HSE06 predicts that Nb4AsP3 (C2) (+1.5% biaxial strain in the (001) plane) has a volume per atom of 16 Å³/atom.

TM gives cubic NaSrP (F4̄3m, No. 216) a conduction-band effective mass of 0.22 mₑ.

vdW-DF3-opt2 gives YGa3 (Pm-3m) (on the lattice of YAl3) a density of electronic states g(E) within roughly 0.2 eV on either side of the Fermi level of 0.413 states/eV per atom and an average Fermi velocity of 7.461 10⁵ m/s.

PBEsol predicts that monoclinic CaLa₂TiO₆ (C2/m, No. 12) has a K_0 of 141 GPa.

PET-MAD-S 1.6 (machine-learned potential) gives SrGaAlS4 (P4/nbm) a K_0 of 39 GPa.

r2SCAN predicts that rhombohedral ordered CdS₀.₅Se₀.₅ (R3m, No. 160) (-3% (0001) biaxial strain) has an out-of-plane strain normal to (0001) of 2.728 %.

HSE06 predicts that Ta5Fe (Cmmm) has a calculated band gap E_g of 0.0 eV.

SG4 predicts that K2ScF5 (P4/mmm) has a formation energy per atom of -3.3 eV/atom.

PET-OMat-S (machine-learned potential) predicts that tetragonal NaTbO₂ (I4₁/amd, No. 141) (+0.5% (001) biaxial strain) has a lowest zone-centre optic mode frequency (negative when imaginary) of 78.98 1/cm.

r2SCAN predicts that Sc2PdCuAl4 (Amm2) (on the lattice of Y2PdCuAl4) has an average distance from each atom to its closest neighbor of 2.632 Å and an average nearest-neighbor distance at the 17-coordinate Sc site of 3.283 Å.

PBEsol predicts that rhombohedral CaAu₄P₂ (R3̄m, No. 166) (remark: without LO-TO splitting) has a highest optical phonon frequency at Γ of 210 1/cm.

r2SCAN gives MgCd3SeTe3 (P3m1) (-0.75% uniaxial strain along [11-20]) a volume per atom of 33 Å³/atom.

PBEsol predicts that monoclinic ordered La₃Al₁.₅Ga₀.₅Ge (C2, No. 5) has a density of electronic states g(E) within roughly 0.4 eV on either side of the Fermi level of 0.951 states/eV per atom, a highest Γ-point phonon frequency of the simulation cell of 284.4 1/cm and an alloy formation enthalpy from the Amm2 parent compounds La₂AlGa and La₂AlGe of -1.932 meV per atom.

PBEsol gives Ag3B (P6322) a formation energy per atom of 0.5 eV/atom.

BEEF-vdW predicts that tetragonal RuRhAl₂ (P4/mmm, No. 123) has a C13 of 125.5 GPa, a C33 of 332.6 GPa, a C44 of 116.9 GPa, a ν_VRH of 0.258, a polycrystalline longitudinal sound velocity of 6.627 km s⁻¹ and a polycrystalline shear wave velocity of 3.784 km s⁻¹.

CHGNet 0.3.0 (machine-learned potential) predicts that monoclinic PtAu₂ (C2/m, No. 12) (-1.2% uniaxial strain parallel to [100]) (remark: without LO-TO splitting) has a highest optical phonon frequency at Γ of 115 1/cm.

HSE06 predicts that rhombohedral ordered Ti₀.₅Hf₀.₅N (R3̄m, No. 166) has a volume per atom of 10 Å³/atom.

MACE-MPA-0 (machine-learned potential) gives rhombohedral Ta₂V₃Ge (R3̄m, No. 166) a formation energy per atom of -0.3 eV/atom.

PBEsol predicts that rhombohedral TiZrCN (R3m, No. 160) (using the HfZrCN cell parameters) has a ρ_ph(300 K) in the ab plane of 26.02 uOhm cm, a phonon-limited electrical resistivity ρ_c at 300 K of 23.98 uOhm cm, a λ of 0.659 and an electronic MFP λ_e (T = 300 K) of 4.211 nm.

HISS predicts that trigonal CaInSnH (P3m1, No. 156) has a conduction-band effective mass of 0.19 mₑ.

non-SCC DFTB (tight binding) gives α-quartz SiO2 (P3221) (+2.25% shear strain between [1-100] and [0001]) an energy difference ΔE with respect to the unstrained lattice of 0.958 meV per atom and a τ of 1.128 GPa.

r2SCAN gives cubic MnFe₃ (Pm3̄m, No. 221) a volume per atom of 13 Å³/atom.

PBEsol predicts that tetragonal CuNiSb (P4/nmm, No. 129) (remark: without LO-TO splitting) has a highest optical phonon frequency at Γ of 231 1/cm.

LDA predicts that trigonal ordered In₀.₅Al₁.₅NAs (P3m1, No. 156) has a volume per atom of 17 Å³/atom.